crystal; symmetry; case; theory; density of states within about 0.2 eV of the Fermi level [states/eV per atom]
AgZn4(110) surface; C2/m, no. 12; 10.5-Å-thick slab; HSE06; 0.247